{"compound": "Ru_Si at the (103)[010] symmetric tilt grain boundary in C11b WSi2", "system": "A = 1.00 nm² per solute", "method": "DFT-r2SCAN", "remark": "not checked against measurements; the solute relaxes over 1 Å off that site", "solute segregation energy to the energetically preferred site from a substitutional site in bulk WSi2 (negative if bound) [eV]": -2.13}
{"compound": "phosphorus on Si sites in the tetragonal WSi2(110) / N-terminated TiN(111) coincidence interface", "system": "substitutional at the Si site under greatest compression, 0.71 nm² per solute, 4:9 supercell matching, rotation 0.2°, in-plane strain in TiN of 1.2% and 0.4%", "method": "DFT-r2SCAN", "remark": "not checked against measurements; an idealized interface, with no sites tried inside the TiN", "ΔE_seg from a substitutional site in bulk WSi2 (negative = attractive) [eV]": 0.90}